Calculated properties

HgTe3Zn2 (Cc), (010) slab | r2SCAN+rVV10 | surface energy γ: 0.3 J/m²
ScNi4Au (F-43m), (100) surface | r2SCAN | surface energy γ: 2.1 J/m²
BiO4Y (P2/c), (111) slab | r2SCAN | surface energy γ: 1.0 J/m²
C4N4S3 (Pbcn), (021) slab | r2SCAN+rVV10 | surface energy γ: 0.2 J/m²
CaCuAs (P63/mmc), (10-12) surface | r2SCAN+rVV10 | surface energy γ: 1.1 J/m²
HfTi2C3 (Immm), (010) surface | r2SCAN | surface energy γ: 1.8 J/m²
GaHf4Ni (P4/mcc), (101) slab | r2SCAN | surface energy γ: 2.0 J/m²
CrIn3O6 (R-3), (11-20) slab | r2SCAN | surface energy γ: 1.5 J/m²